First-principles data

With r2SCAN-D4//ωB97X-D3(BJ), we obtain for the gas-phase dissociative ionization e⁻ + InH(OEt) → InH + OEt⁺ (rearranged) + 2 e⁻ (remark: not checked against measurements) a 0 K thermochemical limit for the reaction of 8.31 eV. With optB86b-vdW on r2SCAN geometries, we obtain for an interstitial Ru atom (Ru_i) in cobalt silicide (CoSi2) (space group No. 225) (remark: not checked against measurements) a dissolution energy of Ru, referenced to bulk Ru of -0.31 eV.